[HSE06 hybrid DFT] Sr4Ca6PdIr3 in No. 1: density of states within about 0.4 eV of the Fermi level = 0.397 states/eV per atom
[HSE06 hybrid DFT] NbNiCuAl in No. 119: volume = 14 Å³ per atom
[PBE0] Bi2O2ClBr in No. 99: calculated widest gap near the Fermi level = 4.015 eV, calculated gap between filled and empty levels = 4.015 eV
[HSE06 hybrid DFT] (11-20)-oriented TiNbMo surface in No. 156, t_film = 8.9 Å: density of states within about 0.2 eV of the Fermi level = 0.810 states/eV per atom
[HSE06 hybrid DFT] (001)-oriented Au5Zn2 surface in No. 15, t_film = 7.3 Å: work function = 4.9 eV
[HSE06 hybrid DFT] MgNiO3 in No. 148, neutral oxygen self-interstitial (O(i)), 40-atom simulation cell: calculated widest gap near the Fermi level = 2.611 eV, calculated gap between filled and empty levels = 2.611 eV
[DFT (PBEsol)] Mg2Hf2CuAgZn2 in P-4m2: volume = 17 Å³ per atom
[r²SCAN+D3(BJ)] Al6BP7 in No. 160, selenium dopant on a phosphorus site (SeP) (site 4 of 7), sublattice concentration 1/21 (remark: doubtful): net spin moment of the cell = 0.000 μB, largest spin moment on one atom = 0.000 μB
[DFT-LDA] (110)-oriented Ti3ZnAl2 surface in No. 123, t_film = 7.9 Å: density of states within about 0.2 eV of the Fermi level = 1.156 states/eV per atom
[r²SCAN+SOC] CaIrO3 in Cmcm: density of states within about 0.4 eV of the Fermi level = 0.451 states/eV per atom
[r2SCAN meta-GGA] AuCu4 in Immm, (010) surface, 7.1 Å film: calculated band gap = 0.0 eV
[DFT (PBEsol)] (001)-oriented Ti2Nb surface in No. 139, t_film = 4.4 Å: density of states within about 0.2 eV of the Fermi level = 1.964 states/eV per atom